DFT results

t-ZrO2, Zn atom occupying a Zr lattice site, 1 out of 8 by PBEsol => energy of substitution 10.4 eV
HfPd3Te7Se (P3m1), Pt substituting for Pd (site 3 of 3), 1 in 9 by HSE06 (remark: doubtful: it includes the strain energy of another functional's geometry) => energy of substitution -0.3 eV
BeSb2 (C2/c), As substituting for Sb (site 2 of 5), 1 in 32 by PBEsol => energy of substitution -0.2 eV
AlB2-type TiB2 (P6/mmm), Se substituting for B, 1 in 16 by PBEsol => energy of substitution 6.3 eV
Hg2GeSe4 (I-4), Li atom occupying a Hg lattice site (site 2 of 2), 1 out of 10 by HSE06 => energy of substitution -0.4 eV
Cu2Ag (Fd-3m), In atom occupying an Ag lattice site, 1 out of 8 by rMS-RPBEl (remark: doubtful: it includes the strain energy of another functional's geometry) => energy of substitution -0.3 eV
Ti6CO2 (P-31m), B atom occupying an O lattice site, 1 out of 6 by r2SCAN => energy of substitution 5.0 eV
B-Ta2O5, Bi atom occupying a Ta lattice site, 1 out of 8 by r2SCAN+rVV10 => energy of substitution 8.2 eV